Simulation summary

According to r²SCAN+U, monoclinic O9 P2 Sr2 V1 (#9) (remark: the magnetic order is undecided) has a net spin moment of 0.1 Bohr magnetons per atom.
According to r²SCANh, orthorhombic CaZrO3 (Pnma) has a net spin moment of 0.0 Bohr magnetons per atom.
At the r2SCAN meta-GGA level, tetragonal Cd1 Zr1 (#129) shows a net spin moment of 0.0 Bohr magnetons per atom.
At the r2SCAN meta-GGA level, Mn4O7 (P-1) shows a net spin moment of 0.0 Bohr magnetons per atom.
At the r2SCAN meta-GGA level, monoclinic As1 Ba1 Sb1 (#11) shows a net spin moment of 0.0 Bohr magnetons per atom.
At the r²SCAN+rVV10 level, K2GeSe4 (P21/c) shows a net spin moment of 0.0 Bohr magnetons per atom.
According to r²SCAN+rVV10, Aurivillius-phase strontium bismuth niobate (#36) has a net spin moment of 0.0 Bohr magnetons per atom.
At the r2SCAN meta-GGA level, GeSeS (I212121) shows a net spin moment of 0.0 Bohr magnetons per atom.
According to r²SCAN+rVV10, Y2O2Se (I4/mmm) has a net spin moment of 0.0 Bohr magnetons per atom.
According to r²SCANh, hexagonal Ba1 Ge3 O9 Sn1 (#188) has a net spin moment of 0.0 Bohr magnetons per atom.
At the r2SCAN meta-GGA level, Sb2AsTe (R-3m) shows a net spin moment of 0.0 Bohr magnetons per atom.
At the r2SCAN meta-GGA level, hexagonal Al1 Sc3 (#194) shows a net spin moment of 0.4 Bohr magnetons per atom.